HSE06 predicts that a regular Si-O bond near the interface of Al2O3 on Si(001) (0.0 Å into the Si from interface 1, the upper (001) face of Si against Al2O3, total charge 0, reaction: Si-O + H2 → Si-H + H-O) (remark: one path at one site in one model; not checked against measurements) has an energy of the reaction-path starting point relative to the neutral site and H₂ at infinite separation of 0.21 eV, a transition-state energy relative to the isolated neutral site and gas-phase H₂ of 2.58 eV and a final-state energy on the reaction path, measured from the unreacted neutral site and isolated H₂ of 1.96 eV.
r²SCAN+rVV10 predicts that the reaction Co(CH3CN)* + 2 Cl* → Co vacancy + CoCl2(CH3CN)(g) at a top Co atom (originally bonded to 5 Cl) on (101̄4) CoCl₂ surface (lateral cell area of 1.49 nm²) (remark: not checked against measurements) has an energy to desorb the etch product of 2.66 eV.
LAK on r²SCAN geometries gives an H atom (of a hydroxyl; nearest O at 0.968 and 2.77 Å; its O has In at 2.21 Å (which has 5 O), In at 2.25 Å (6 O)) at interstitial H (charge -1; as a hydroxyl; nearest metals In at 2.6 Å, In at 2.6 Å, Zn at 2.7 Å, Zn at 2.8 Å and Zn at 3.0 Å) in amorphous In-Ga-Zn oxide (In:Ga:Zn = 2:1:2) (remark: such values missed their lab check, which had only other elements; a learned potential made the glass; it may ionize in a larger cell; metals trap two of the electrons, and in HSE06 such forms are almost never as stable as charge +1; includes a lasting rearrangement of the glass) a ²H NMR quadrupolar coupling parameter C_Q of 0.304 MHz and a quadrupolar asymmetry parameter ηQ of 0.01.
ωB97M-V//ωB97X-D3(BJ) gives the unimolecular decomposition GeOCl⁻ → O + GeCl⁻ in vacuum (remark: not checked against measurements) a ΔE of dissociation at 0 K of 6.24 eV.
PBEsol ΔSCF on r²SCAN+rVV10 geometries predicts that an N atom (in C9H22N3, which has no bond to the surface; bonded to H and 2 C; donating an H bond to O) of reacted N,N'-diisopropyl-N'',N''-dimethylguanidine (turned into C9H22N3 (with H from the slab, with no bond to the surface)) on OH-terminated α-cristobalite SiO₂(101) bearing 4.9 single Si–OH groups per square nanometer (adsorbed at an areal density of 0.61/nm²) (remark: its lab check passed, but had no case like this; other products may be lower) has a N 1s binding energy (referenced to the vacuum level of the adsorbate-free surface, calibrated to one measured line) of 405.22 eV.
rev-vdW-DF2 on r²SCAN+rVV10 geometries predicts that single Na atom on freestanding monolayer h-BN with a tetravacancy (one N and its three nearest neighbours missing) (remark: not checked against measurements; leaving the opening costs more) has a ΔE‡ for passage through the sheet from the most stable site of 0.05 eV.
r²SCAN+rVV10 predicts that layered hexagonal (held flat) GaN with Si on 6.25% of the cation sites and compensating vacancies on 2.08% of the cation sites (stress-free, one quasi-random Ga44Si3N48 cell) has an effective coordination number of gallium of 3.5, a mean bond length at Ga sites of 1.929 Å, an effective coordination number of silicon of 3.7, a mean bond length at Si sites of 1.774 Å, an effective coordination number of nitrogen of 3.4 and a mean bond length at N sites of 1.915 Å.
RPBE//rev-vdW-DF2 gives CH* on Al/Ir-terminated IrAl(110) (remark: the same calculation in rev-vdW-DF2 missed its lab check) an energy of formation from CH₄(g) and H₂(g) of 1.75 eV.
LAK with a full core hole on r²SCAN geometries gives an O atom (neighbours Ga at 1.84 Å (which has 4 O), Ga at 1.87 Å (4 O), Zn at 1.97 Å (4 O)) in melt-quenched amorphous InGaZnO₄ (quench rate 3 K/ps) (defect-free quenched configuration #4, spectral broadening 1 eV, measured ZnO peak used as the energy calibration standard) (remark: not checked against measurements; a learned potential made the glass) a peak photoabsorption cross section in the single-peaked O K-edge spectrum of 1.10 Mb.
r²SCAN on r²SCAN+rVV10 geometries gives a surface Al atom (bonded to 6 O; 0.9 Å below the surface's top heavy atom; one of 7 alike) of hydroxylated α-Al₂O₃ (0001) facet with bridge-bonded OH at a surface concentration of 15.3/nm² a Bader charge on Al in the ground state of 2.51 e and a final-state partial charge on Al from Bader analysis, including the charge of the core hole of 3.00 e.
r²SCAN ΔSCF on r²SCAN+rVV10 geometries predicts that a Cl atom (bonded to Si, and to Rh of the surface; one of 4 alike) of intact adsorbed Si2Cl6 on bare Rh(111) slab (adsorbed at an areal density of 1.01/nm²) (remark: its lab check passed, but had no case like this; at best metastable, as a reacted form is lower) has an EB(Cl 2p3/2) (EF = 0, calibrated to one experimental line) of 200.15 eV.
RPBE gives an individual Ru adatom on Ir(111) at +1.5% (tensile) in-plane biaxial strain (remark: the same calculation in r2SCAN+rVV10 missed its lab check on metal adatoms; functionals disagree on its spin) an adatom binding energy relative to the free atom (negative = bound) of -4.508 eV.
HSE06 gives interstitial B in monoclinic HfO2 in P21/c (charge 0, spin 1/2, about C1 symmetry, nucleus: B with 2 O at 1.48 to 1.50 Å and 3 Hf at 2.36 to 2.74 Å, part of the defect and with the most spin) (remark: this charge is never the stable one; in a test radical the isotropic part was over 25% off the all-electron value) an isotropic ¹¹B hyperfine coupling constant of 92.4 MHz and a dipolar hyperfine coupling T of ¹¹B (A∥ = a_iso + 2T) of 26.9 MHz.
r²SCAN+rVV10 predicts that the reaction B-C + H2 → B-H + H-C of one molecule with one B-C bond in amorphous Si₂₈B₂₄N₅₄C₈H₁₀ cell representing SiBCN with 8 at.% H (at one 1.42 Å bond picked for a low product, with the attacked B bonded to 1 N and 1 C, and the leaving C to 1 B and 2 Si at angles of 117° and 125° to the bond, before the molecule comes) (remark: the glass is a bond-switching model) has a q_Bader(attacked B) of 2.06 e and an AIM charge on the departing carbon atom of -2.62 e.
ωB97M-V//ωB97X-D3(BJ) predicts that the gas-phase dissociation Mo(SiMe3)F5⁺ (rearranged) → MoF5 + SiMe3⁺ (remark: not checked against measurements) has a ΔE of dissociation at 0 K of 1.39 eV.
HSE06 on r²SCAN geometries gives an O atom (bonded to 3 In and 1 Ga; 3.72 Å from the defect) at interstitial H (charge -1; as H on metal; nearest metals Ga at 1.7 Å, In at 2.0 Å, Ga at 3.3 Å, In at 3.3 Å and In at 3.4 Å) in amorphous In-Ga oxide (In:Ga = 1:1) (remark: such values missed their lab check; a learned potential made the glass; usually not the lowest form at this charge) a C_Q (e²qQ/h) of ¹⁷O of -1.46 MHz.
harmonic transition-state theory on RPBE//rev-vdW-DF2 gives the surface reaction I2(ads) → 2 I(ads) on Si-terminated MoSi₂(112) (tetragonal phase) (remark: the saddle is mainly another motion than the bond's breaking) a log10 of the rate constant of the forward reaction in s⁻¹ at 200 °C of 11.0, a log10 of the rate constant of the forward reaction in s⁻¹ at 300 °C of 11.2, a log10 of the rate constant of the forward reaction in s⁻¹ at 400 °C of 11.3, a log10(k_rev/s⁻¹) at 300 °C, per site at unit coverages of -5.0 and a log10 of the fraction of gas-phase collisions with the surface that lead to reaction at 300 °C of 0.0.
RPBE on r²SCAN geometries predicts that substitutional V on the Al sublattice at an anti-phase boundary on (110) in RhAl in Pm3̄m (shift vector 1/2[11̄1], laterally offset from the ideal fault structure) (remark: not checked against measurements; the guest's magnetic state differs between sites) has a ΔE_seg (site adjacent to the fault plane, nearest position, negative = segregation favored) of -0.478 eV.
HSE06 predicts that CH at the S site of a free-standing CdI2-type (1T) HfS₂ monolayer (remark: depends on the cell's size; one charge is never the lowest in HSE06 (negative U); such values missed their lab check) has an ε(0/-1) − Ev of 0.50 eV, an Ec − ε(0/-1) of 1.68 eV and a Fermi-level position of the 0/-1 charge-state transition, with the vacuum level as zero of -6.55 eV.
r²SCAN+rVV10//rev-vdW-DF2 predicts that the reaction WBr4* → WBr3* + Br* on W(110) (remark: the same calculation in rev-vdW-DF2 missed its lab check; the barrier may be too low, as DFT didn't follow the whole path; a reactant or product has no intact minimum) has an energy barrier for the surface reaction from the adsorbed initial state of 0.18 eV.
r²SCAN+rVV10 gives atomic Cl adsorbed on hydroxylated monoclinic ZrO₂(1̄11) (bridging OH: 4.5 nm⁻²) (areal density of adsorbates: 0.75 nm⁻²) a net atoms-in-molecules (Bader) charge on the adsorbate of -0.74 e, an adsorption-induced vacuum level shift of 0.51 eV and an adsorbate magnetic moment, Hirshfeld spin analysis, magnitude of 0.02 Bohr magnetons.
ωB97X-D3(BJ) predicts that the product complex of the gas-phase reaction Hf(CH3)2Cp2 + SiH(OSiH3)3 → Hf(Si(OSiH3)3)(CH3)2Cp + CpH (singlet; second reactant: a molecular model of a hydride; surface modeled: silica) has a relative entropy at 298 K and 1 bar (vs. separated reactants) of -169.5 J/(mol K) and a sum of Hirshfeld charges on the atoms of the first reactant of 0.26 e.
r²SCAN on r²SCAN+rVV10 geometries gives the reaction Si-N + NH3 → Si-NH2 + H-N of one molecule with one Si-N bond in non-crystalline SiCN hydrogenated to 39 at.% H (cell formula Si₃₆N₂₂C₂₈H₅₄) (for cleavage of one typical 1.72 Å bond between the attacked Si center with 3 N and 1 C ligands and a leaving N shared by 1 H and 2 Si at 118 and 128 degrees to that bond) (remark: the same calculation in r2SCAN+rVV10 missed its lab check on reaction energies; the glass is a bond-switching model; other bonds change too) a ΔrE relative to the infinitely separated molecule and glass, negative if exoergic of 0.98 eV.
ωB97M-V//ωB97X-D3(BJ) predicts that gaseous Mo(EtCp)(NO) (name: (ethylcyclopentadienyl)(nitrosyl)molybdenum) (remark: a ground state's spin is unsure; spin-contaminated) has a cation relaxation energy (E_relaxed − E_neutral geometry) of -0.30 eV.